When the 18 In atoms in non-crystalline In–Ga–Zn oxide with [In]:[Ga]:[Zn] = 1:1:2 (no defects, quench #8) is calculated with DFT-r2SCAN (remark: not checked against measurements; a learned potential made the glass), the initial-state In 1s core-level shift (CLS) from the mean binding energy of all In sites, averaged over the 8 with 5 O nearest neighbours is 0.07 eV and the initial-state In 1s core-level shift (CLS) from the mean binding energy of all In sites, averaged over the 8 with 6 O nearest neighbours is -0.18 eV.